orthorhombic TiVB₂ in Pmc2₁, No. 26, 2/2 superlattice by PET-MAD-S 1.6 (machine-learned potential) -> θ_D from the mean sound velocity 904.2 K
Hf2Zr2MnFe3 in P4mm, 2 + 2 superlattice by MACE-MPA-0 (machine-learned potential) -> θ_D from the mean sound velocity 353.5 K